DFT results

Calculations on the product complex for the gas-phase abstraction reaction SiHCl$_{3}$ + NH$_{2}$ → SiCl$_{3}$ + NH$_{3}$ (total electron spin 1/2) with PBE0-D3(BJ)//ωB97X-D3(BJ) (remark: not checked against measurements) yield an enthalpy at 298 K relative to the separated reactants of -106.7 kJ/mol.

With PBE0-D3(BJ)//ωB97X-D3(BJ), we obtain for the initial complex formed between Ru(CO)$_{4}$ and CH$_{3}$OH in the gas phase before the oxidative-addition step that yields RuH(CH$_{3}$O)(CO)$_{4}$ (S = 0) (remark: not checked against measurements) an enthalpy at 298 K relative to the separated reactants of -32.9 kJ/mol.

With r2SCAN-D4//ωB97X-D3(BJ), we obtain for the reactant complex of the gas-phase reaction Ru(chd)(CO)2 + Si(OH)(NH2)3 → RuH(OSi(NH2)3)(chd)(CO)2 (singlet; second reactant: a molecular model of a silanol on nitride; surface modeled: silicon nitride; chd: 1,3-cyclohexadiene) (remark: not checked against measurements) an enthalpy at 298 K relative to the separated reactants of -108.6 kJ/mol.

Calculations on the product complex of the gas-phase protolysis Cu(Me-amd) + HCOOH → Cu(HCOO) + HMe-amd (singlet; HMe-amd: N,N'-dimethylacetamidine, Me-amd: N,N'-dimethylacetamidinate) with r2SCAN-D4//ωB97X-D3(BJ) (remark: not checked against measurements) yield an enthalpy at 298 K relative to the separated reactants of -259.7 kJ/mol.

With PBE0-D3(BJ)//ωB97X-D3(BJ), we obtain for the AlH(CH$_{3}$)$_{2}$···SiH$_{2}$ reactant complex on the gas-phase insertion pathway to Al(SiH$_{3}$)(CH$_{3}$)$_{2}$ (S = 0) (remark: not checked against measurements) an enthalpy at 298 K relative to the separated reactants of -157.7 kJ/mol.

Calculations on the reactant complex of the gas-phase abstraction WOF4 + CH3 → WOF3 + CH3F (doublet) with PW6B95-D3(BJ)//ωB97X-D3(BJ) (remark: not checked against measurements; strong spin-orbit coupling is left out) yield an enthalpy at 298 K relative to the separated reactants of -28.1 kJ/mol.

With r2SCAN-D4//ωB97X-D3(BJ), we obtain for the product complex of the gas-phase reaction RuCp2 + SiF(OSiH3)3 → RuCpF + Si(OSiH3)3(cyclo[CHCHCHCHCH]) (singlet; second reactant: a molecular model of a fluoride; surface modeled: silica) (remark: not checked against measurements) an enthalpy at 298 K relative to the separated reactants of 188.8 kJ/mol.

Calculations on the reactant complex of the gas-phase ligand exchange CuCl + Al(N(CH3)2)3 → Cu(N(CH3)2) + Al(N(CH3)2)2Cl (S = 0) with PW6B95-D3(BJ)//ωB97X-D3(BJ) (remark: not checked against measurements) yield an enthalpy at 298 K relative to the separated reactants of -163.9 kJ/mol.